Calculated properties

When the (100) surface plane of Ag2Sn3Se8 [C2/m, monoclinic] (12.5-Å-thick slab) is calculated with r²SCAN, the work function is 5.9 eV.

We ran PBEsol on the (100) surface plane of Hf3Al2 [P4_2/mnm, tetragonal] (3.7-Å-thick slab) and found that its work function is 4.0 eV.

We ran r2SCAN+D3(BJ) on the (100) surface plane of Ti8Ta [I4/mmm, tetragonal] (8.7-Å-thick slab) and found that its work function is 3.2 eV.

We ran LDA on the (001) surface of Nb2Mo [I4/mmm] (9.7 Å film) and found that its work function is 3.4 eV.

When the (101) surface plane of BaMn2Ge2 [I4/mmm, tetragonal] (3.8-Å-thick slab) is calculated with r²SCAN (remark: doubtful), the work function is 4.3 eV.

When the (010) surface plane of MgNiSi [Pnma, orthorhombic] (9.9-Å-thick slab) is calculated with PBEsol, the work function is 4.4 eV.

When the (100) surface of CaGa4 [I4/mmm] (8.6 Å film) is calculated with HSE06, the work function is 4.0 eV.

We ran HSE06 on the (100) surface plane of SrRhZn [P4/nmm, tetragonal] (9.0-Å-thick slab) and found that its work function is 2.9 eV.

We ran r²SCAN on the (100) surface of CaPtZnAl2 [I4mm] (8.2 Å film) and found that its work function is 3.9 eV.

We ran PBEsol on the (100) surface plane of BaIrPtGa2 [P4/nmm, tetragonal] (10.9-Å-thick slab) and found that its work function is 3.6 eV.

When the (001) surface plane of Ta4SiSe8 [F-43m, cubic] (5.2-Å-thick slab) is calculated with rVV10, the work function is 4.6 eV.

When the (100) surface plane of BaAu2SnSb [I-4m2, tetragonal] (4.7-Å-thick slab) is calculated with MGGAC, the work function is 3.6 eV.

When the (10-11) surface of AuAg4 [R-3m] (7.4 Å film) is calculated with HSE12s, the work function is 4.2 eV.

We ran r²SCAN on the (001) surface plane of Ru2CuAl3 [Pmma, orthorhombic] (12.6-Å-thick slab) and found that its work function is 4.8 eV.

We ran r2SCAN+SOC on the (11-20) surface plane of Y4C2Te [R-3m, rhombohedral] (9.2-Å-thick slab) and found that its work function is 3.2 eV.

We ran N12 on the (10-10) surface plane of Sc4AgZn2Al [R-3m, rhombohedral] (6.8-Å-thick slab) and found that its work function is 3.2 eV.